Computed values

| formula | system | method | remark | quadrupole coupling C_Q of ¹⁷O [MHz] |
|---|---|---|---|---|
| amorphous InGaZnO4 (cooled at 3 K/ps) | O atom (bonded to 1 In, 1 Ga and 2 Zn; 3.89 Å from the defect) at interstitial H (charge +1; as a hydroxyl; nearest metals In at 2.5 Å, In at 2.7 Å, In at 2.7 Å, Zn at 2.7 Å and Ga at 2.7 Å) | LAK on r²SCAN geometries | such values missed their lab check; a learned potential made the glass | 2.99 |